First-principles data

At the r2SCAN+rVV10 level, KCuThSeS2 (space group Cmcm, #63) shows a hole mass (along a) of 0.48 m_e and a hole mass (along c) of 2.3 m_e.

According to r²SCAN, MgRuNbO6 (space group P4_2nm, #102) has a hole mass (in the ab plane) of 3.2 m_e and a hole mass (along c) of 3.8 m_e.

According to r2SCAN+rVV10, BaSrZnSe3 (space group Pnma, #62) has a hole mass (along c) of 0.71 m_e, a hole mass (along a) of 0.96 m_e and a hole mass (along b) of 3.5 m_e.

According to r2SCAN+U, MgNiPuO6 (space group C2/c, #15) has a hole mass (at 24° from a) of 1.2 m_e, a hole mass (at 4° from [101]) of 5.8 m_e and a hole mass (along b) of 18 m_e.

According to r2SCAN+rVV10, Na4Sc3UTe8 (space group R-3m, #166) has a hole mass (in the ab plane) of 12 m_e.

At the r²SCAN level, PbAc2MgO6 (space group P2_1/c, #14) shows a hole mass (along b) of 1.2 m_e, a hole mass (at 21° from [101]) of 1.3 m_e and a hole mass (at 14° from [10−1]) of 2.4 m_e.

At the r²SCAN level, Cs2Li2GeO4 (space group P-1, #2) shows a hole mass (at 17° from the normal to the bc plane) of 3.4 m_e, a hole mass (at 18° from c) of 4.9 m_e and a hole mass (at 5° from b) of 32 m_e.

According to r2SCAN+rVV10, Tl2IBr (space group P4/mmm, #123) has a hole mass (in the ab plane) of 0.29 m_e and a hole mass (along c) of 0.76 m_e.